Simulation summary

## Ruddlesden-Popper Ba2SnO4 (I4/mmm)
HSE12 results
theoretical bandgap: 4.91 eV

## Ti₃Ru (P4/mmm, tetragonal), (110)-oriented surface, film 8.6 angstroms in thickness
WC results
theoretical bandgap: 0.00 eV

## SmMnSi (P4/nmm)
DFT-HSE06 results
theoretical bandgap: 0.00 eV

## TaSn₂ (I4/mcm, tetragonal), (101)-oriented surface, film 8.6 angstroms in thickness
optB88-vdW results
theoretical bandgap: 0.00 eV

## YMnSiN, (100) film, about 7 Å thick (on the ordered crystal's own axes), with Fe for the outermost Mn
PBEsol+DMFT results
theoretical bandgap: 0.00 eV

## Zr₆AlGaSe₂ (Amm2, orthorhombic)
DFT-HSE06 results
theoretical bandgap: 0.00 eV

## Ta₃Nb₄Mn (P4/mmm, tetragonal)
DFT-HSE06 results
theoretical bandgap: 0.00 eV

## Co₂AlSi₂ (P3̄m1, trigonal), (101̄0)-oriented surface, film 10.1 angstroms in thickness
DFT-HSE06 results
theoretical bandgap: 0.00 eV

## MgSnBi₂ (I4̄2d, tetragonal), (110)-oriented surface, film 11.9 angstroms in thickness
HSEsol results
theoretical bandgap: 0.52 eV

## double perovskite Sr₂ScSbO₆ (P2₁/c, monoclinic)
HSE12s results
theoretical bandgap: 6.21 eV

## Cd₈O₅SeTe₂ (Pmm2, orthorhombic)
DFT-HSE06 results
theoretical bandgap: 0.00 eV

## Ge₄Se₃Te (P2₁/m, monoclinic)
HSE12s results
theoretical bandgap: 1.08 eV

## CsScS₂ (R3m, rhombohedral), (112̄0)-oriented surface, film 9.6 angstroms in thickness
DFT-HSE06 results
theoretical bandgap: 2.85 eV

## CaPuO₄ (R3̄m, rhombohedral), (112̄0)-oriented surface, film 7.7 angstroms in thickness
DFT-HSE06 results
remark: doubtful
theoretical bandgap: 1.19 eV

## Mg₂NiSi (P6₃/mmc, hexagonal), (112̄0)-oriented surface, film 8.2 angstroms in thickness
MS-PBEl results
theoretical bandgap: 0.00 eV

## CsRb₃OBr₂ (Immm, orthorhombic)
DFT-HSE06 results
theoretical bandgap: 1.43 eV

## YHOS (P21/m), (010) surface, 7.7 Å film
HISS results
theoretical bandgap: 4.47 eV

## Be₂Ge₂PSbAs₂ (C2, monoclinic)
DFT-HSE06 results
theoretical bandgap: 0.97 eV

## LuNbSi (P4/nmm, tetragonal)
DFT-HSE06 results
theoretical bandgap: 0.00 eV

## La2Zn6Ge3 (P-62m), (10-10) surface, 13.2 Å film
DFT-HSE06 results
theoretical bandgap: 0.00 eV

## Hg₂PoTe (P4/mmm, tetragonal)
DFT-r2SCAN results
theoretical bandgap: 0.00 eV

## Hf₃Zr₂N₄ (C2/m, monoclinic), (110)-oriented surface, film 12.1 angstroms in thickness
DFT-r2SCAN results
theoretical bandgap: 0.00 eV

## Fe₂Pt₃Al (Cmmm, orthorhombic), (010)-oriented surface, film 5.8 angstroms in thickness
rVV10+SOC results
theoretical bandgap: 0.00 eV

## ScSeS (P1̄, triclinic), (010)-oriented surface, film 9.6 angstroms in thickness
DFT-HSE06 results
theoretical bandgap: 2.47 eV